Calculated properties

GGA-PBEsol gives scandium on the lithium site (Sc_{Li}) (site 1 of 2) in Föppl-structure lithium peroxide (1 in 16) a substitutional energy of -3.4 eV.
PET-OMat-S (machine-learned potential) gives neutral aluminum on the niobium site (Al_{Nb}) (site 2 of 2) in Ti3Nb2Ru6Al in Pmm2 (24-atom cell, from the pure elements) a ΔEf of -1.4 eV.
MGGAC gives a neutral Sc vacancy (8-fold site) in Sc4Pt3Ga in R-3m (32-atom cell) a near-Fermi-level density of states (DOS, window half-width ≈ 0.4 eV) of 0.579 states/eV per atom.
TM gives neutral tellurium on the indium site (Te_{In}) in BaIn2Te4 in I422 (28-atom cell) a calculated E_gap (HOMO-LUMO) of 0.117 eV.
r²SCAN gives titanium on the hafnium site (Ti_{Hf}) in HfFeZn4 in F-43m (1 in 4) a cell parameter a of 6.910 Å, a mean distance between the dopant and its 16 nearest neighbours of 2.876 Å and a relative change in mean atomic volume of -1.142 %.
TM gives CoNiCu2 in R-3m (remark: doubtful: it includes the strain energy of another functional's geometry) a formation enthalpy of 0.1 eV/atom.
PET-MAD-S 1.6 (machine-learned potential) predicts that Ta3WMo2(101) in P4/mmm (12.1 Å film) has an E_surf of 3.3 J/m^2.
r²SCAN predicts that the (100) surface of CuIn2AsS2 in I-4m2 (4.1 Å film) has a calculated direct band gap of 1.057 eV.